Computed values

- K2Hg2AsSb in No. 156, neutral K interstitial, 24-atom supercell, referenced to the pure elements: DFT (PBEsol) formation energy 0.51 eV
- BeZn2TeSe2 in No. 8: DFT (PBEsol) bulk modulus 63 GPa
- Sr2SiGeS6 in No. 225: DFT-LDA (remark: doubtful: it includes the strain energy of another functional's geometry) energy of mixing from SrSiS3 and SrGeS3 in the Pm-3m structure -11.72 meV/atom
- titanium diselenide (TiSe2), slab model of the (001) surface, about 8 Å thick, with tellurium in place of the outermost selenium: DFT (r2SCAN) work function 4.99 eV
- Pd3PtCu2Al2 in No. 42: PET-OMAD-S (machine-learned potential) shear modulus (Hill average) 65.09 GPa, Young's modulus (Hill average) 173.7 GPa, highest zone-centre vibration of the computed cell 342.9 cm⁻¹, energy of mixing from Pt2CuAl and Pd2CuAl in the Pmmm structure -7.475 meV/atom, Poisson's ratio (Hill average) 0.335, longitudinal speed of sound in a polycrystal 4.942 km/s
- AlZrTaO6(100) in No. 102, 9.3 Å thick: MS0 ionization energy 7.90 eV
- Mg3Pb4S7 in R-3m, neutral Mg vacancy (site 1 of 2), 42-atom cell, from the pure elements: DFT (PBEsol) formation energy 3.83 eV
- copper(I) tetracyanoborate (CuBC4N4) in No. 215, substitutional Ga impurity at the N site, 1 in every 16 substituted: hybrid DFT (HSE06) calculated widest gap near the Fermi level 2.725 eV, calculated gap between filled and empty levels 2.725 eV, net spin moment of the cell 2 μB, largest spin moment on one atom 0.785 μB
- Au14CuGe in No. 38, neutral antisite Cu on the Au sublattice (site 2 of 7), 32-atom supercell: r²SCAN+SOC density of states within about 0.4 eV of the Fermi level 0.319 states/eV per atom
- AgAu3Al4O8 in Imm2: DFT (r2SCAN) mean distance from Au to its 2 nearest neighbours 2.106 Å
- Fe2PtAu, (110) film, about 8 Å thick, with Li for the outermost Au: DFT (PBEsol) mean distance to the nearest neighbour 2.561 Å, height between the outermost atoms 6.123 Å, distance from a replaced site to the nearest atom of the rest of the film 2.719 Å
- Au2Sb in No. 194, substitutional Si impurity at the Sb site, 1 in every 8 substituted: hybrid DFT (HSE06) density of states within about 0.4 eV of the Fermi level 0.308 states/eV per atom
- Pd3NiSi2Ge2 in Pm: TASK density of states within about 0.4 eV of the Fermi level 0.271 states/eV per atom
- KNa2ScI6 in No. 146, neutral vacancy on the I sublattice (site 1 of 2), 30-atom supercell, referenced to the pure elements: DFT-LDA (remark: doubtful: it includes the strain energy of another functional's geometry) formation energy 3.33 eV
- AgCu2SbSe4 in No. 121, substitutional Mg impurity at the Ag site, 1 in every 4 substituted: DFT (PBEsol) density of states within about 0.4 eV of the Fermi level 0.338 states/eV per atom
- AlPS3Se in No. 1, substitutional Co impurity at the Al site, 1 in every 6 substituted: hybrid DFT (HSE06) calculated gap between filled and empty levels 1.026 eV, net spin moment of the cell 4 μB, largest spin moment on one atom 2.668 μB